SevenNet-0 (machine-learned potential) gives CaRuO3 (Cmcm) a formation enthalpy of -1.82 eV/atom.
MACE-MPA-0 (machine-learned potential) predicts that ZnMg$_2$ (P-6m2, #187) has a formation enthalpy of -0.01 eV/atom.
LDA predicts that SnZrS$_2$Se$_2$ (P3m1, #156) has a formation enthalpy of -1.02 eV/atom.
r2SCAN+D3(BJ) predicts that ordered GaSe$_{0.5}$S$_{0.5}$ (P-3m1, #164) (remark: doubtful: it includes the strain energy of another functional's geometry) has a formation enthalpy of -0.75 eV/atom.